{"compound": "InGaZnO4 in a low-density amorphous state at 5.53 g/cm³", "system": "In atom (with a share of the trapped electrons; neighbours O at 2.13, 2.14 and 2.53 Å; nearest metal Ga at 2.77 Å; 3.12 Å from the defect) at interstitial H (charge -1; as a hydroxyl; nearest metals Ga at 2.4 Å, Zn at 2.5 Å, In at 3.1 Å, Ga at 3.4 Å and Zn at 3.6 Å)", "method": "r²SCAN", "remark": "such values missed their lab check, which had only other elements; a learned potential made the glass; metals trap two of the electrons, and in HSE06 such forms are almost never as stable as charge +1; includes a lasting rearrangement of the glass", "QCC C_Q for In-115 [MHz]": 380, "EFG tensor asymmetry": 0.65}